Simulation summary

compound & space group & method & E$_{form}$ [eV/atom] \\
\hline
Nb$_{3}$Ru$_{3}$SnGeSi$_{2}$ & Pm, no. 6 & r2SCAN meta-GGA & -0.30 \\